Task: estimate the PET-OMat-S (machine-learned potential) result for orthorhombic CdZnHg2STe3 (Amm2, orthorhombic) ((001)-plane biaxial strain: -0.8%).
Answer: elastic strain energy 0.532 meV/atom and average in-plane normal stress (+ tensile, − compressive) -0.334 GPa

Task: estimate the DFT (PBEsol) result for tetragonal Cs2TiBr5I (I4mm, tetragonal) ((110)-plane biaxial strain: +1%).
Answer: elastic strain energy 0.336 meV/atom and average in-plane normal stress (+ tensile, − compressive) 0.150 GPa

Task: estimate the r2SCAN meta-GGA result for rhombohedral Hf3Ge3N8 (R-3m, rhombohedral) ((11-20)-plane biaxial strain: -1.5%).
Answer: elastic strain energy 6.472 meV/atom and average in-plane normal stress (+ tensile, − compressive) -5.918 GPa

Q: What does DFT (PBEsol) give for wurtzite InP (+1.5% uniaxial deformation along [1-100])?
A: The elastic strain energy is 1.468 meV/atom and the tension-positive uniaxial stress is 1.321 GPa.

Task: estimate the DFT-LDA result for CdZn3Se3Te (Cm) (+3% uniaxial strain along [001], other dimensions held).
Answer: elastic strain energy 5.995 meV/atom and tension-positive uniaxial stress 2.570 GPa

Task: estimate the PET-OMat-S (machine-learned potential) result for cubic Ca2PdAu (Fm-3m, cubic) ((110)-plane biaxial strain: -0.5%).
Answer: elastic strain energy 0.294 meV/atom and average in-plane normal stress (+ tensile, − compressive) -0.415 GPa

Task: estimate the MACE-MPA-0 (machine-learned potential) result for AlB2-type ZrB2 ((10-10) biaxial strain, ε∥ = +1%, ε⊥ = 0).
Answer: elastic strain energy 4.178 meV/atom and average in-plane normal stress (+ tensile, − compressive) 6.354 GPa

Q: What does DFT (PBEsol) give for monoclinic PbTiO3 (P21/m, monoclinic) ((100)-plane biaxial strain: +3%)?
A: The elastic strain energy is 6.386 meV/atom and the average in-plane normal stress (+ tensile, − compressive) is 2.235 GPa.

Q: What does DFT (PBEsol) give for rhombohedral MgCN2 (R-3m, rhombohedral) (-1% uniaxial deformation along [0001])?
A: The elastic strain energy is 1.236 meV/atom and the tension-positive uniaxial stress is -3.410 GPa.

Q: What does DFT (PBEsol) give for orthorhombic GaAl2As2Sb (Imm2, orthorhombic) ((010)-plane biaxial strain: +3.6%)?
A: The elastic strain energy is 25.59 meV/atom and the average in-plane normal stress (+ tensile, − compressive) is 4.459 GPa.

Task: estimate the DFT (PBEsol) result for trigonal InAl2P3 (P3m1, trigonal) ((0001)-plane biaxial strain: +1%).
Answer: elastic strain energy 2.195 meV/atom and average in-plane normal stress (+ tensile, − compressive) 1.629 GPa

Q: What does r2SCAN meta-GGA give for MgZn3Te4 (P-43m) (+3% biaxial strain in the (110) plane)?
A: The elastic strain energy is 14.14 meV/atom and the average in-plane normal stress (+ tensile, − compressive) is 2.470 GPa.